| Compound | System | Method | Remark | Result |
|---|---|---|---|---|
| interfacial C at coincident Mo(001)/TiN(001) | 1 solute per 0.79 nm², 8:9 surface unit cell match, twist angle 45°, TiN strain -0.7% and -0.7% | DFT-PBEsol | the same calculation in r2SCAN missed its lab check; an idealized interface, with no sites tried inside the TiN | Rice-Wang change in work of separation per solute atom, solute on the TiN fracture surface (negative if embrittling) 3.20 eV |
| Pd at the coincidence interface of Cu(111) with β-Si3N4(0001) | one solute atom per 0.50 nm², matched at 9:1 surface cells, rotated by 0°, Si3N4 strained by -0.3% and -0.3% | DFT-PBEsol | the same calculation in r2SCAN missed its lab check; an idealized interface, with no sites tried inside the Si3N4; the conductor would break within itself first; the fracture surfaces are metastable; includes a transfer of charge that parted faces wouldn't have | Rice-Wang change in work of separation per solute atom, solute on the Si3N4 fracture surface (negative if embrittling) 0.41 eV |
| N-doped Σ9 (221)[1-10] symmetric tilt grain boundary in bcc Mo | areal solute density 1/0.89 nm⁻² | DFT-r2SCAN | only its sign was checked against measurements | Rice-Wang change in work of separation per solute atom, solute left in its as-cleaved position (negative if embrittling) 0.04 eV; change in work of separation per unit area (solute left in its as-cleaved position) 0.01 J/m^2 |
| interstitial N at the coincidence interface of C54 TiSi2(001) with Si-terminated 3C-SiC(111) | one solute atom per 0.59 nm², matched at 3:7 surface cells, rotated by 10.7°, SiC strained by 1.6% and 1%, with a the shortest axis and c the longest | DFT-PBEsol | the same calculation in r2SCAN missed its lab check; an idealized interface, with no sites tried inside the SiC | Rice-Wang change in work of separation per solute atom, solute on the TiSi2 fracture surface (negative if embrittling) 0.06 eV |
| interfacial O at coincident Cu(001)/TiN(001) | 1 solute per 0.83 nm², 13:9 surface unit cell match, twist angle 33.7°, TiN strain 1.5% and 1.5% | RPBE | the same calculation in r2SCAN missed its lab check; an idealized interface, with no sites tried inside the TiN | Rice-Wang change in work of separation per solute atom, solute on the TiN fracture surface (negative if embrittling) -1.77 eV |
| carbon at the Σ7 (111) twist boundary in face-centered cubic copper | areal solute density 1/1.16 nm⁻² | DFT-PBEsol | only its sign in r2SCAN was checked against measurements | Rice-Wang ΔW_sep per solute, most favorable free-surface site on either side of the fracture (< 0 embrittling) 0.28 eV |
| Al-doped Σ9 (114)[1-10] symmetric tilt grain boundary of fcc Ir | areal solute density 1/1.25 nm⁻² | DFT-r2SCAN | only its sign was checked against measurements; the parted cell's thin grains changed as it relaxed | Rice-Wang change in work of separation per solute atom, solute left in its as-cleaved position (negative if embrittling) -0.24 eV; change in work of separation per unit area (solute left in its as-cleaved position) -0.03 J/m^2 |
| S at the Rh(111)/TaN(0001) coincidence interface with N-terminated WC-type TaN | 1 solute per 1.00 nm², 16:13 surface unit cell match, twist angle 13.9°, TaN strain 1.5% and 1.5% | DFT-r2SCAN | this method missed its lab check; an idealized interface, with no sites tried inside the TaN; the fracture surfaces are metastable; the host has moments that may be an artifact | Rice-Wang change in work of separation per solute atom, solute on the TaN fracture surface (negative if embrittling) -1.07 eV; change in ideal work of separation per unit area on solute segregation, solute remaining on the TaN surface -0.17 J/m^2 |
| C substituting for Si at the coincidence interface of tetragonal WSi2(110) with Ti-terminated TiN(111) | one solute atom per 0.71 nm², matched at 4:9 surface cells, rotated by 0.2°, TiN strained by 1.2% and 0.4% | DFT-r2SCAN | this method missed its lab check; an idealized interface, with no sites tried inside the TiN; the conductor would break within itself first | Rice-Wang change in work of separation per solute atom, solute on the TiN fracture surface (negative if embrittling) -0.46 eV; change in ideal work of separation per unit area on solute segregation, solute remaining on the TiN surface -0.10 J/m^2 |
| S at the coincidence interface of Cu(111) with Ta-terminated WC-type TaN(0001) | one solute atom per 0.66 nm², matched at 4:3 surface cells, rotated by 30°, TaN strained by -0.6% and -0.6% | DFT-r2SCAN | this method missed its lab check; an idealized interface, with no sites tried inside the TaN; the host has moments that may be an artifact; the conductor would break within itself first | Rice-Wang change in work of separation per solute atom, solute on the Cu fracture surface (negative if embrittling) -1.20 eV; change in work of separation per area for cleavage that leaves the solute on copper -0.29 J/m^2 |
| Cu at the coincidence interface of Ru(0001) with β-Si3N4(0001) | 1 solute per 1.58 nm², 25:3 surface unit cell match, twist angle 30°, Si3N4 strain 2.6% and 2.6% | DFT-PBEsol | the same calculation in r2SCAN missed its lab check; an idealized interface, with no sites tried inside the Si3N4 | Rice-Wang change in work of separation per solute atom, solute on the Ru fracture surface (negative if embrittling) 0.00 eV |
| S on the Co site at the coincidence interface between B20 CoSi(001) and O-terminated α-quartz SiO2(0001) | 1 solute per 1.54 nm², 8:7 surface unit cell match, twist angle 0°, SiO2 strain 2.9% and 1.8% | RPBE | the same calculation in r2SCAN missed its lab check; an idealized interface, with no sites tried inside the SiO2; the partner has distorted; the host has moments that may be an artifact; the interface was relaxed in a higher electronic state; a lower, rearranged form isn't counted; the conductor would break within itself first; the fracture surfaces are metastable; the bare oxygen-rich face may have a lower form | Rice-Wang change in work of separation per solute atom, solute on the CoSi fracture surface (negative if embrittling) -1.48 eV |
| C at the Σ3 (111)[1-10] symmetric tilt grain boundary in fcc Rh | one solute atom per 0.75 nm² | RPBE | only its sign in r2SCAN was checked against measurements | Rice-Wang change in work of separation per solute atom, solute left in its as-cleaved position (negative if embrittling) -0.28 eV |
| Nb in hcp Ru at the symmetric tilt grain boundary with boundary plane (10-12) and rotation axis [1-210] | areal solute density 1/0.69 nm⁻² | DFT-r2SCAN | only its sign was checked against measurements | Rice-Wang ΔW_sep per solute, most favorable free-surface site on either side of the fracture (< 0 embrittling) 0.06 eV; W_sep(segregated) − W_sep(clean), solute at the lowest-energy site on either fracture surface 0.01 J/m^2 |
| WSi2 (C11b), (114)[1-10] symmetric tilt GB, P on Si site | areal solute density 1/0.82 nm⁻² | DFT-PBEsol | not checked against measurements | Rice-Wang ΔW_sep per solute, most favorable free-surface site on either side of the fracture (< 0 embrittling) -0.76 eV |
| interfacial N at coincident Ru(0001)/3C-SiC(111) (Si-terminated) | 1 solute per 0.76 nm², 4:3 surface unit cell match, twist angle 30°, SiC strain 1.4% and 1.4% | DFT-r2SCAN | this method missed its lab check; an idealized interface, with no sites tried inside the SiC | Rice-Wang change in work of separation per solute atom, solute on the Ru fracture surface (negative if embrittling) -1.18 eV; change in work of separation per area for cleavage that leaves the solute on ruthenium -0.25 J/m^2 |
| C atom in an interstitial site at the Σ5 (210) symmetric tilt grain boundary with tilt axis [001] in fluorite NiSi2 | areal solute density 1/1.30 nm⁻² | RPBE | not checked against measurements; the cut leaves faces that lie above the crystal's plain ones | Rice-Wang change in work of separation per solute atom, solute left in its as-cleaved position (negative if embrittling) 0.49 eV |
| Cu at the coincidence interface of Ru(0001) with O-terminated α-quartz SiO2(0001) | one solute atom per 0.82 nm², matched at 13:4 surface cells, rotated by 13.9°, SiO2 strained by -0.9% and -0.9% | DFT-PBEsol | the same calculation in r2SCAN missed its lab check; an idealized interface, with no sites tried inside the SiO2; the fracture surfaces are metastable; the bare oxygen-rich face may have a lower form | Rice-Wang change in work of separation per solute atom, solute on the Ru fracture surface (negative if embrittling) 0.00 eV |
| IrAl (CsCl prototype), Σ3 (111)[1-10] symmetric tilt grain boundary, Si on Ir site | areal solute density 1/0.62 nm⁻² | DFT-PBEsol | not checked against measurements; the fracture surfaces are metastable | Rice-Wang change in work of separation per solute atom, solute left in its as-cleaved position (negative if embrittling) -1.78 eV |
| O at the Al(111)/TiN(111) coincidence interface with Ti-terminated TiN | 1 solute per 0.90 nm², 13:12 surface unit cell match, twist angle 16.1°, TiN strain -1.7% and -1.7% | RPBE | the same calculation in r2SCAN missed its lab check; an idealized interface, with no sites tried inside the TiN; the fracture surfaces are metastable; the conductor would break within itself first | Rice-Wang change in work of separation per solute atom, solute on the TiN fracture surface (negative if embrittling) -1.68 eV |
| H interstitial at the coincidence-site interface between Si-terminated CoSi2(111) and Ta-terminated WC-type TaN(0001) | 1 solute per 0.86 nm², 7:12 surface unit cell match, twist angle 10.9°, TaN strain -2.2% and -2.2% | DFT-PBEsol | the same calculation in r2SCAN missed its lab check; an idealized interface, with no sites tried inside the TaN; the conductor would break within itself first | Rice-Wang change in work of separation per solute atom, solute on the TaN fracture surface (negative if embrittling) -0.95 eV |
| Sn at the coincidence interface of Al(111) with Al2-terminated α-Al2O3(0001) | 1 solute per 0.83 nm², 3:1 surface unit cell match, twist angle 30°, Al2O3 strain 2.8% and 2.8% | DFT-PBEsol | the same calculation in r2SCAN missed its lab check; an idealized interface, with no sites tried inside the Al2O3; the interface's composition is only metastable; the fracture surfaces are metastable; the conductor would break within itself first | Rice-Wang change in work of separation per solute atom, solute on the Al2O3 fracture surface (negative if embrittling) -1.13 eV |
| P replacing Ru at the coincidence heterointerface of RuAl(110) and the Si-terminated (111) face of 3C-SiC | 1 solute per 1.64 nm², 13:20 surface unit cell match, twist angle 16.1°, SiC strain 0.8% and -1.3% | DFT-PBEsol | the same calculation in r2SCAN missed its lab check; an idealized interface, with no sites tried inside the SiC; includes a transfer of charge that parted faces wouldn't have | Rice-Wang change in work of separation per solute atom, solute on the SiC fracture surface (negative if embrittling) -1.73 eV |
| W substituting for Cu at the (101)[010] symmetric tilt grain boundary in θ-CuAl2 | one solute atom per 0.92 nm² | RPBE | not checked against measurements; a lower structure of the clean boundary exists | Rice-Wang ΔW_sep per solute, most favorable free-surface site on either side of the fracture (< 0 embrittling) 0.05 eV |
| Cl substituting for Mo at the metastable form of the coincidence interface of tetragonal MoSi2(110) with O-terminated α-quartz SiO2(0001) | one solute atom per 1.59 nm², matched at 9:7 surface cells, rotated by 19°, SiO2 strained by 4.4% and 4% | RPBE | the same calculation in r2SCAN missed its lab check; an idealized interface, with no sites tried inside the SiO2; the partner has distorted; the clean interface may be only metastable; a lower, rearranged form isn't counted; the conductor would break within itself first; the fracture surfaces are metastable; the bare oxygen-rich face may have a lower form | Rice-Wang change in work of separation per solute atom, solute on the MoSi2 fracture surface (negative if embrittling) -1.25 eV |
| interfacial S in the Cu(111)/two-layer graphene coincidence supercell | 1 solute per 0.66 nm², 12:13 surface-cell coincidence, twist 16.1°, graphene strain -1.5% and -1.5% | rev-vdW-DF2 | the same calculation in r2SCAN missed its lab check; an idealized interface, with no sites tried inside the graphene | per-solute change in Griffith work of fracture with the solute retained on the graphene surface (Rice-Wang theory, negative if embrittling) 3.22 eV |
| interstitial C at the coincidence interface of Al-terminated θ-CuAl2(001) with two sheets of graphene | one solute atom per 1.08 nm², matched at 3:20 surface cells, rotated by 15°, graphene strained by 3.5% and -0.4% | RPBE+D4 | the same calculation in r2SCAN missed its lab check; an idealized interface, with no sites tried inside the graphene | Rice-Wang change in work of separation per solute atom, solute on the CuAl2 fracture surface (negative if embrittling) 0.02 eV |
| interstitial F at the coincidence interface of Si-terminated CoSi2(111) with N-terminated wurtzite AlN(000-1) | 1 solute per 1.10 nm², 9:13 surface unit cell match, twist angle 13.9°, AlN strain 0.7% and 0.7% | DFT-r2SCAN | this method missed its lab check; an idealized interface, with no sites tried inside the AlN; a lower, rearranged form isn't counted; a lower, rearranged form on a fracture surface isn't counted; the conductor would break within itself first; includes a transfer of charge that parted faces wouldn't have | Rice-Wang change in work of separation per solute atom, solute on the AlN fracture surface (negative if embrittling) 0.03 eV; change in ideal work of separation per unit area on solute segregation, solute remaining on the AlN surface 0.00 J/m^2 |
| Al substituting for Co at the coincidence interface of Si-terminated CoSi2(111) with Ti(0001) | 0.86 nm² of interface per solute atom, supercell with 7:12 surface cells, rotation angle 10.9°, in-plane strains in Ti of -2.2% and -2.2% | RPBE | the same calculation in r2SCAN missed its lab check; an idealized interface, with no sites tried inside the Ti; the partner has distorted; the fracture surfaces are metastable; the interface was relaxed in a higher electronic state; the conductor would break within itself first | Rice-Wang change in work of separation per solute atom, solute on the Ti fracture surface (negative if embrittling) -1.17 eV |
| O at the coincidence interface of Ru(0001) with two sheets of graphene | one solute atom per 0.82 nm², matched at 13:16 surface cells, rotated by 13.9°, graphene strained by -1% and -1% | r2SCAN+rVV10 | the same calculation in r2SCAN missed its lab check; an idealized interface, with no sites tried inside the graphene | Rice-Wang change in work of separation per solute atom, solute on the Ru fracture surface (negative if embrittling) -1.39 eV; change in work of separation per area for cleavage that leaves the solute on ruthenium -0.27 J/m^2 |
| F at the coincidence interface of Ir(111) with Al-terminated α-Al2O3(0001) | one solute atom per 0.77 nm², matched at 3:1 surface cells, rotated by 30°, Al2O3 strained by -1.1% and -1.1% | RPBE | the same calculation in r2SCAN missed its lab check; an idealized interface, with no sites tried inside the Al2O3; the cell's two interfaces act on each other across the thin layer | Rice-Wang change in work of separation per solute atom, solute on the Ir fracture surface (negative if embrittling) -2.18 eV |
| B at the Rh(111)/β-Si3N4(0001) coincidence interface | 1 solute per 1.56 nm², 25:3 surface unit cell match, twist angle 30°, Si3N4 strain 2% and 2% | DFT-r2SCAN | this method missed its lab check; an idealized interface, with no sites tried inside the Si3N4; the host has moments that may be an artifact; may not be fully relaxed; includes a transfer of charge that parted faces wouldn't have | Rice-Wang change in work of separation per solute atom, solute on the Si3N4 fracture surface (negative if embrittling) 0.88 eV; change in ideal work of separation per unit area on solute segregation, solute remaining on the Si3N4 surface 0.09 J/m^2 |